Computed values

ωB97X-D3(BJ) predicts that the transition state of the gas-phase protolysis Cu(P(CH3)3)Cp + HI → Cu(P(CH3)3)I + CpH (singlet pathway) has a Cu-C distance (breaking bond) of 2.14 Å, a Cu-C Mayer bond order (breaking bond) of 1.03, a H-I distance (breaking bond) of 1.67 Å, a H-I Mayer bond order (breaking bond) of 0.81, a Cu-I distance (forming bond) of 3.38 Å and a Cu-I Mayer bond order (forming bond) of 0.05.